First-principles data

hexagonal tantalum disilicide (space group P6<sub>2</sub>22, hexagonal), suspended (0001)-oriented film, 1.31 nm in thickness,, 6 atomic layers, 300 K, current along [10-10] / RPBE on rescaled r2SCAN geometries (remark: not checked against measurements) / ballistic conductance per width 9.64 G₀/nm / ballistic conductance per cross-sectional area 0.564 ×10¹⁵ S/m² / ratio to the bulk's ballistic conductance per area 1.60 / ratio to the bulk's conductivity (at the same constant relaxation time) 1.18
Pt2Si (space group I4/mmm), free-standing 0.33 nm thick (101) film, 3 atomic layers, both faces Pt-terminated and cut 0.82 Å above the next Si layer, 300 K, current along [1-1-1] / r2SCAN meta-GGA (remark: not checked against measurements) / ballistic conductance per width (Fermi level shifted by -0.2 eV) 4.46 G₀/nm / ballistic conductance per width (Fermi level shifted by -0.1 eV) 4.21 G₀/nm / ballistic conductance per width (Fermi level shifted by +0.1 eV) 3.00 G₀/nm / ballistic conductance per width (Fermi level shifted by +0.2 eV) 2.43 G₀/nm
MoSi2 (space group I4/mmm), free-standing 1.17 nm thick (001) film, 9 atomic layers, both faces Si-terminated and cut 1.29 Å above the next Mo layer, with 9.7 N atoms/nm² adsorbed in an ordered layer on the top face, 300 K, current along [110] / RPBE on rescaled r2SCAN geometries (remark: not checked against measurements) / ballistic conductance per width 6.39 G₀/nm / ballistic conductance per cross-sectional area 0.418 ×10¹⁵ S/m² / ratio to the bulk's ballistic conductance per area 3.61 / ratio to the bulk's conductivity (at the same constant relaxation time) 2.56 / ratio to the clean film's ballistic conductance (along the same crystal direction) 1.70
cubic tantalum nitride (space group Fm-3m, cubic), suspended (111)-oriented film, 0.38 nm in thickness,, 3 atomic layers, both faces Ta-terminated, 300 K, current along [10-1] / PBEsol on rescaled r2SCAN geometries (remark: not checked against measurements) / ballistic conductance per width (Fermi level shifted by -0.2 eV) 5.35 G₀/nm / ballistic conductance per width (Fermi level shifted by -0.1 eV) 5.18 G₀/nm / ballistic conductance per width (Fermi level shifted by +0.1 eV) 5.58 G₀/nm / ballistic conductance per width (Fermi level shifted by +0.2 eV) 5.75 G₀/nm
Al3Ti (space group I4/mmm), free-standing 2.28 nm thick (112) film, D022 structure, 10 atomic layers, 300 K, current along [1-10] / PBEsol on rescaled r2SCAN geometries (remark: not checked against measurements; functionals differ widely on its moments) / ballistic conductance per width 9.05 G₀/nm / ballistic conductance per cross-sectional area 0.307 ×10¹⁵ S/m² / ratio to the bulk's ballistic conductance per area 0.627 / ratio to the bulk's conductivity (at the same constant relaxation time) 0.359
cubic nickel (space group Fm-3m, cubic), suspended (100)-oriented film, 1.21 nm in thickness,, 7 atomic layers, 300 K, current along [001] / RPBE on rescaled PBEsol geometries (remark: not checked against measurements) / ballistic conductance per width (Fermi level shifted by -0.2 eV) 23.9 G₀/nm / ballistic conductance per width (Fermi level shifted by -0.1 eV) 25.0 G₀/nm / ballistic conductance per width (Fermi level shifted by +0.1 eV) 23.6 G₀/nm / ballistic conductance per width (Fermi level shifted by +0.2 eV) 20.7 G₀/nm
cubic rhodium (space group Fm-3m, cubic), suspended (110)-oriented film, 1.21 nm in thickness,, 9 atomic layers, with 9.8 F atoms/nm² adsorbed in an ordered layer on the top face, 300 K, current along [001] / r2SCAN meta-GGA (remark: not checked against measurements; magnetic here, unlike the bulk, perhaps spuriously; functionals differ widely on its moments) / ballistic conductance per width 15.4 G₀/nm / ballistic conductance per cross-sectional area 0.988 ×10¹⁵ S/m² / ratio to the bulk's ballistic conductance per area 0.415 / ratio to the bulk's conductivity (at the same constant relaxation time) 0.200 / share of the ballistic conductance in the majority spin channel 53 % / ratio to the clean film's ballistic conductance (along the same crystal direction) 0.679
cubic platinum (space group Fm-3m, cubic), suspended (111)-oriented film, 0.68 nm in thickness,, 3 atomic layers, with 7.5 Cl atoms/nm² adsorbed in an ordered layer on the top face, 300 K, current along [10-1] / r2SCAN on rescaled PBEsol geometries (remark: not checked against measurements; the adsorbed atoms are so close that they probably repel and overlap) / ballistic conductance per width 12.5 G₀/nm / ballistic conductance per cross-sectional area 1.42 ×10¹⁵ S/m² / ratio to the bulk's ballistic conductance per area 0.698 / ratio to the bulk's conductivity (at the same constant relaxation time) 0.570 / ratio to the clean film's ballistic conductance (along the same crystal direction) 0.787
Pd2Al3 (space group P-3m1), free-standing 0.52 nm thick (0001) film, 5 atomic layers, both faces Al-terminated and cut 1.02 Å above the next Pd layer, 300 K, current along [1-100] / RPBE on rescaled r2SCAN geometries (remark: not checked against measurements) / ballistic conductance per width 4.71 G₀/nm / ballistic conductance per cross-sectional area 0.698 ×10¹⁵ S/m² / ratio to the bulk's ballistic conductance per area 1.25 / ratio to the bulk's conductivity (at the same constant relaxation time) 1.27
orthorhombic dinickel silicide (space group Pnma, orthorhombic), suspended (100)-oriented film, 1.23 nm in thickness,, 30 atomic layers, both faces Ni-terminated and cut 0.63 Å above the next Ni layer, 300 K, current along [010] / r2SCAN meta-GGA (remark: not checked against measurements) / ballistic conductance per width (Fermi level shifted by -0.2 eV) 10.6 G₀/nm / ballistic conductance per width (Fermi level shifted by -0.1 eV) 9.38 G₀/nm / ballistic conductance per width (Fermi level shifted by +0.1 eV) 6.99 G₀/nm / ballistic conductance per width (Fermi level shifted by +0.2 eV) 5.95 G₀/nm
cubic purple plague (space group Fm-3m, cubic), suspended (100)-oriented film, 2.9 nm in thickness,, 19 atomic layers, both faces Al-terminated, 300 K, current along [001] / r2SCAN meta-GGA (remark: not checked against measurements) / ballistic conductance per width (Fermi level shifted by -0.2 eV) 27.8 G₀/nm / ballistic conductance per width (Fermi level shifted by -0.1 eV) 27.5 G₀/nm / ballistic conductance per width (Fermi level shifted by +0.1 eV) 27.5 G₀/nm / ballistic conductance per width (Fermi level shifted by +0.2 eV) 24.7 G₀/nm
orthorhombic titanium disilicide (space group Fddd, orthorhombic), suspended (111)-oriented film, 1.24 nm in thickness,, with a the shortest axis and c the longest, 20 atomic layers, both faces Si-terminated and cut 0.28 Å above the next Si layer, with 4.4 Cl atoms/nm² adsorbed in an ordered layer on the top face, 300 K, current along [1-10] / RPBE on rescaled r2SCAN geometries (remark: not checked against measurements) / ballistic conductance per width 6.75 G₀/nm / ballistic conductance per cross-sectional area 0.418 ×10¹⁵ S/m² / ratio to the bulk's ballistic conductance per area 0.681 / ratio to the bulk's conductivity (at the same constant relaxation time) 0.300
TaC (space group Fm-3m), free-standing 0.67 nm thick (100) film, 3 atomic layers, 300 K, current along [011] / PBEsol on rescaled r2SCAN geometries (remark: not checked against measurements) / ballistic conductance per width (Fermi level shifted by -0.2 eV) 7.83 G₀/nm / ballistic conductance per width (Fermi level shifted by -0.1 eV) 8.30 G₀/nm / ballistic conductance per width (Fermi level shifted by +0.1 eV) 8.86 G₀/nm / ballistic conductance per width (Fermi level shifted by +0.2 eV) 9.07 G₀/nm
trigonal Ni<sub>2</sub>Al<sub>3</sub> (space group P-3m1, trigonal), suspended (10-10)-oriented film, 1.11 nm in thickness,, 10 atomic layers, both faces Al-terminated, 300 K, current along [0001] / r2SCAN meta-GGA (remark: not checked against measurements) / ballistic conductance per width (Fermi level shifted by -0.2 eV) 4.26 G₀/nm / ballistic conductance per width (Fermi level shifted by -0.1 eV) 3.96 G₀/nm / ballistic conductance per width (Fermi level shifted by +0.1 eV) 5.11 G₀/nm / ballistic conductance per width (Fermi level shifted by +0.2 eV) 5.42 G₀/nm
HfSi2 (space group Cmcm), free-standing 3.89 nm thick (010) film, 26 atomic layers, both faces Si-terminated and cut 2.10 Å above the next Hf layer, 300 K, current along [001] / RPBE on rescaled r2SCAN geometries (remark: not checked against measurements) / ballistic conductance per width 20.5 G₀/nm / ballistic conductance per cross-sectional area 0.404 ×10¹⁵ S/m² / ratio to the bulk's ballistic conductance per area 0.942 / ratio to the bulk's conductivity (at the same constant relaxation time) 0.854
cubic OsAl (space group Pm-3m, cubic), suspended (100)-oriented film, 0.75 nm in thickness,, 5 atomic layers, both faces Al-terminated, 300 K, current along [010] / PBEsol on rescaled r2SCAN geometries (remark: not checked against measurements) / ballistic conductance per width 5.77 G₀/nm / ballistic conductance per cross-sectional area 0.597 ×10¹⁵ S/m² / ratio to the bulk's ballistic conductance per area 0.472 / ratio to the bulk's conductivity (at the same constant relaxation time) 0.416